- PbZn4Te2Se3 in Cm: DD-r2SCANH computed minimum direct energy gap 2.546 eV